Calculated properties

Bi$_2$HfSb$_4$Sr (P4/mmm) (at 2 GPa) was studied in LDA (VWN) (remark: doubtful: the k-mesh, or the interpolation on it, may be too coarse), where its N(E$_F$) equals 0.730 states/eV per atom.